According to r2SCAN+rVV10, Pca2₁ Hf₀.₇₅Zr₀.₂₅O₂ with 6.25% Sr on cation sites, compensated by vacancies on 3.12% of O sites (cell and ions relaxed to zero stress, single Hf₂₃Zr₇Sr₂O₆₂ SQS cell, single-domain state, 1 along the long axis, 3 along P measured from the fluorite phase) (remark: not checked against measurements) has an elastic stiffness constant C44 of 90 GPa, an elastic stiffness constant C55 of 81 GPa and an elastic stiffness constant C66 of 110 GPa.
At the GGA-PBEsol level, Pca2₁ Hf₀.₅Zr₀.₅O₂ with 9.38% Mn on cation sites, compensated by vacancies on 4.69% of O sites (cell and ions relaxed to zero stress, single Zr₁₅Hf₁₄Mn₃O₆₁ SQS cell, single-domain state, 1 along the long axis, 3 along P measured from the fluorite phase) (remark: not checked against measurements) shows an elastic stiffness constant C44 of 62 GPa, an elastic stiffness constant C55 of 62 GPa and an elastic stiffness constant C66 of 85 GPa.
According to HSE, Pca2₁ HfO₂ with 12.5% Cr on cation sites, compensated by vacancies on 3.12% of O sites (cell and ions relaxed to zero stress, single Hf₂₈Cr₄O₆₂ SQS cell, single-domain state, 1 along the long axis, 3 along P measured from the fluorite phase) (remark: not checked against measurements) has an elastic stiffness constant C44 of 82 GPa, an elastic stiffness constant C55 of 69 GPa and an elastic stiffness constant C66 of 105 GPa.
At the r2SCAN+rVV10 level, Pca2₁ ZrO₂ with 12.5% Y on cation sites, compensated by vacancies on 3.12% of O sites ((111) thin film under +2% epitaxial strain, equal biaxial, one Zr₂₈Y₄O₆₂ SQS supercell, single-domain, Cartesian 1 along the longest lattice vector of the polar cell, 3 along +P with fluorite as the zero of polarization) (remark: not checked against measurements; the polar phase is strongly distorted; a more distorted form of the stress-free polar phase is lower) shows an elastic stiffness constant C44 of 51 GPa, an elastic stiffness constant C55 of 34 GPa and an elastic stiffness constant C66 of 73 GPa.
According to r2SCAN+rVV10, HfO₂ (Pca2₁) ((001)-oriented film, ε = +3% (biaxial), monodomain, x1 along the long cell axis, x3 along P referenced to fluorite) (remark: not checked against measurements) has an elastic stiffness constant C44 of 90 GPa, an elastic stiffness constant C55 of 61 GPa and an elastic stiffness constant C66 of 101 GPa.
At the r²SCAN level, polar orthorhombic (Pca21) HfO2 with Y on 6.25% of the cation sites and compensating vacancies on 1.56% of the O sites ((111) film at -3% biaxial strain, one quasi-random Hf30Y2O63 cell, single domain, axis 1 the long one and 3 along the polarization as counted from fluorite) (remark: not checked against measurements) shows an elastic stiffness constant C44 of 90 GPa, an elastic stiffness constant C55 of 87 GPa and an elastic stiffness constant C66 of 129 GPa.
According to DFT-LDA, polar orthorhombic (Pca21) Hf0.5Zr0.5O2 with uncompensated vacancies on 1.56% of the O sites ((001) film at -2% biaxial strain, one quasi-random Hf16Zr16O63 cell, single domain, axis 1 the long one and 3 along the polarization as counted from fluorite) (remark: not checked against measurements) has an elastic stiffness constant C44 of 93 GPa, an elastic stiffness constant C55 of 107 GPa and an elastic stiffness constant C66 of 154 GPa.
At the GGA-PBEsol level, Pca2₁ ZrO₂ with 6.25% Nd on cation sites, compensated by vacancies on 1.56% of O sites ((001) thin film under +2% epitaxial strain, equal biaxial, one Zr₃₀Nd₂O₆₃ SQS supercell, single-domain, Cartesian 1 along the longest lattice vector of the polar cell, 3 along +P with fluorite as the zero of polarization) (remark: not checked against measurements) shows an elastic stiffness constant C44 of 72 GPa, an elastic stiffness constant C55 of 53 GPa and an elastic stiffness constant C66 of 83 GPa.